Calculated properties

At the DFT-PBE level, Co$_{Al}$ in tetragonal zinc aluminate (I4$_{1}$/amd) (1/8 substitution) shows a lattice constant a of 5.780 Å, a lattice constant c of 8.173 Å, a mean distance from the doped site to its 6 nearest neighbours of 1.951 Å and a change in volume per atom of -0.125 %.